Computed values

With ωB97X-D3(BJ), we obtain for gaseous Al(CH3)2(OH) an electric dipole moment of 1.36 D.

With harmonic transition-state theory on optB88-vdW//rev-vdW-DF2, we obtain for the reaction Mo((CH3)3CN)(N(CH3)2)2* → Mo((CH3)3CN)(N(CH3)2)* + N(CH3)2* on Si-terminated Mo3Si(110) (remark: the same calculation in rev-vdW-DF2 missed its lab check on barriers) a log10(k_f/s⁻¹) at 200 °C of 9.5, a log10(k_f/s⁻¹) at 300 °C of 10.1, a log10(k_f/s⁻¹) at 400 °C of 10.6 and a log10 of the site-normalized backward rate constant in s⁻¹ at unit coverages, 300 °C of 4.2.

Calculations on SrTiO3 (perovskite, 4 f.u. cell, 1 La in place of Sr, 1 Al in place of Ti) (lowest arrangement found, (111) film at +2% biaxial strain, space group P1, pseudocubic axes a ≤ b ≤ c, single domain at 0 K and fixed strain) with r2SCAN+rVV10 with PBEsol's Born charges and ε∞ (remark: this method missed its lab check; functionals disagree on how polar it is; for one orientation of the dopants; the cell is polar, so this may be a frozen ferroelectric's response; omits the quantum motion that keeps real SrTiO3 non-polar) yield a directionally averaged static relative permittivity ε_r of 121, a static ε_r perpendicular to the film surface of 94.9, a static k-value in the a direction of 146, a total (electronic + ionic) dielectric constant along b of 124 and a static ε_r along c of 92.9.

With rev-vdW-DF2, we obtain for the decomposition of chemisorbed or physisorbed HCHO to surface-bound HCO and H on Ni/Si-terminated NiSi(111) (remark: this method missed its lab check) an intrinsic activation energy of the surface step, from the adsorbed reactant of 0.91 eV and a transition-state energy relative to the gas-phase reactant of -1.33 eV.

Calculations on a Zn atom (bonded to 4 O; 3.13 Å from the defect) at an O vacancy (charge +2; the missing O was bonded to 2 In and 1 Ga; nearest metals Ga at 1.7 Å, In at 2.5 Å, In at 2.7 Å, Zn at 3.1 Å and In at 3.4 Å) in InGaZnO4 (amorphous, low density, 4.75 g/cm³) with r²SCAN (remark: such values missed their lab check; a learned potential made the glass) yield a ⁶⁷Zn quadrupole coupling constant (C_Q) of 22.3 MHz and an electric field gradient asymmetry parameter of 0.41.

Calculations on 3-hexyne adsorbed on bare Mo(110) (adsorbed without dissociation, 0.89/nm²) with rev-vdW-DF2 yield a shortest adsorbate–surface C–Mo distance of 2.15 Å.

Calculations on cyclo[C(O)CH2CHCHCHCHCHCH]* + O* → cyclo[C(O)CHCHCHCHCHCHCH]* + OH* on Cu(111) with rev-vdW-DF2 yield a C-H bond length in the transition state (breaking bond) of 1.27 Å, a forming H-O bond distance at the TS of 1.35 Å, an absolute value of the transition-state imaginary frequency, frozen slab of 954 cm^-1, a Bader charge on the adsorbate in the transition state (net) of -1.49 e and a zero-point energy correction to the forward activation energy of -0.13 eV.

With HSE06, we obtain for interstitial Fe in α-Al2O3 (space group R-3c) (remark: a lower state may be missing; less sure for a partly filled d or f shell; the host's gap may be too narrow; this method missed its lab check) an E(3+/2+) - E_VBM of 1.93 eV, an E_CBM - E(3+/2+) of 6.18 eV, an E(2+/+) - E_VBM of 4.62 eV, an E_CBM - E(2+/+) of 3.49 eV, an E(+/0) - E_VBM of 6.72 eV and an E_CBM - E(+/0) of 1.39 eV.